r2SCAN gives tetragonal GeWZr in P4/nmm, no. 129 a volume of 17.7 Å³/atom.
PBEsol gives tetragonal HgPb₃Te₄ in P4/mmm, no. 123 a volume of 31.7 Å³/atom.
r2SCAN gives tetragonal GeIr₄Sc₂Sn in P4/nmm, no. 129 a volume of 15.8 Å³/atom.
r2SCAN predicts that Nb2Mn3Pt in P63/mmc has a volume of 13.7 Å³/atom.